compound & space group & system & theory & remark & result \\
\hline
Ag$_2$B$_2$S$_3$Se & #5 & electrons & HSE06 + SOC & - & Seebeck coefficient at 900 K (doping 1e+18 per cm³) -521 μV/K; Seebeck coefficient at 900 K (doping 1e+19 per cm³) -325 μV/K; Seebeck coefficient at 900 K (doping 1e+20 per cm³) -157 μV/K \\
melilite-type Ge$_2$OS$_6$Sr$_2$Zn & - & electrons & HSE06 + SOC & - & Seebeck coefficient at 900 K (doping 1e+18 per cm³) -524 μV/K; Seebeck coefficient at 900 K (doping 1e+19 per cm³) -331 μV/K; Seebeck coefficient at 900 K (doping 1e+20 per cm³) -173 μV/K; Seebeck coefficient at 900 K (doping 1e+21 per cm³) -70 μV/K \\
AgCd$_2$InSe$_4$ & #121 & holes & r2SCAN + SOC & The undoped crystal's own electrons and holes change the coefficient by 10 μV/K or more up to 10¹⁹ per cm³ at 900 K, and the second set's often at heavier doping and lower temperature too. Those values hang on the gap, and on giving electrons and holes the same relaxation time. r2SCAN usually makes a gap too narrow. HSE06 gives these bands a gap of 1.13 eV & Seebeck coefficient at 900 K (doping 1e+18 per cm³) 22 μV/K; Seebeck coefficient at 900 K (doping 1e+19 per cm³) 477 μV/K; Seebeck coefficient at 900 K (doping 1e+20 per cm³) 306 μV/K; Seebeck coefficient at 900 K (doping 1e+21 per cm³) 145 μV/K \\
Ag$_2$GeMgO$_4$ & #82 & electrons & HSE06 + SOC & - & Seebeck coefficient at 900 K (doping 1e+18 per cm³) -498 μV/K; Seebeck coefficient at 900 K (doping 1e+19 per cm³) -302 μV/K; Seebeck coefficient at 900 K (doping 1e+20 per cm³) -129 μV/K \\
Ru2VGa & Fm-3m & holes & r2SCAN + SOC & The undoped crystal's own electrons and holes change the coefficient by 10 μV/K or more up to 10²¹ per cm³ at 300 K, up to 10²¹ at 600 K and up to 10²¹ at 900 K, and the second set's often at heavier doping and lower temperature too. Those values hang on the overlap, and on giving electrons and holes the same relaxation time. HSE06 gives these bands no gap & Seebeck coefficient at 900 K (doping 1e+18 per cm³) 5 μV/K; Seebeck coefficient at 900 K (doping 1e+19 per cm³) 5 μV/K; Seebeck coefficient at 900 K (doping 1e+20 per cm³) 6 μV/K; Seebeck coefficient at 900 K (doping 1e+21 per cm³) 17 μV/K \\
Ca2AgScTe4 & P2/m & electrons & HSE06 + SOC & - & Seebeck coefficient at 900 K (doping 1e+18 per cm³) -348 μV/K; Seebeck coefficient at 900 K (doping 1e+19 per cm³) -405 μV/K; Seebeck coefficient at 900 K (doping 1e+20 per cm³) -217 μV/K; Seebeck coefficient at 900 K (doping 1e+21 per cm³) -74 μV/K \\
TeO3 & C2/m & holes & r2SCAN + SOC & - & Seebeck coefficient at 900 K (doping 1e+18 per cm³) 892 μV/K; Seebeck coefficient at 900 K (doping 1e+19 per cm³) 694 μV/K; Seebeck coefficient at 900 K (doping 1e+20 per cm³) 496 μV/K; Seebeck coefficient at 900 K (doping 1e+21 per cm³) 299 μV/K \\
Cl$_4$K$_2$Pd & #123 & holes & r2SCAN + SOC & - & Seebeck coefficient at 900 K (doping 1e+18 per cm³) 796 μV/K; Seebeck coefficient at 900 K (doping 1e+19 per cm³) 605 μV/K; Seebeck coefficient at 900 K (doping 1e+20 per cm³) 406 μV/K; Seebeck coefficient at 900 K (doping 1e+21 per cm³) 206 μV/K \\
K3MoO3(PO4) & C2/m & holes & r2SCAN + SOC & The holes are so heavy that they may hop rather than move in bands, which the calculation assumes & Seebeck coefficient at 900 K (doping 1e+18 per cm³) 784 μV/K; Seebeck coefficient at 900 K (doping 1e+19 per cm³) 586 μV/K; Seebeck coefficient at 900 K (doping 1e+20 per cm³) 387 μV/K; Seebeck coefficient at 900 K (doping 1e+21 per cm³) 186 μV/K \\
CrVO4-type InO$_4$P & - & electrons & HSE06 + SOC & - & Seebeck coefficient at 900 K (doping 1e+18 per cm³) -513 μV/K; Seebeck coefficient at 900 K (doping 1e+19 per cm³) -317 μV/K; Seebeck coefficient at 900 K (doping 1e+20 per cm³) -139 μV/K \\
tetradymite-type Bi$_2$SeTe$_2$ & - & electrons & HSE06 + SOC & - & Seebeck coefficient at 900 K (doping 1e+18 per cm³) -34 μV/K; Seebeck coefficient at 900 K (doping 1e+19 per cm³) -98 μV/K; Seebeck coefficient at 900 K (doping 1e+20 per cm³) -120 μV/K \\
grossite (Al$_4$CaO$_7$) & - & electrons & HSE06 + SOC & - & Seebeck coefficient at 900 K (doping 1e+18 per cm³) -528 μV/K; Seebeck coefficient at 900 K (doping 1e+19 per cm³) -332 μV/K; Seebeck coefficient at 900 K (doping 1e+20 per cm³) -151 μV/K \\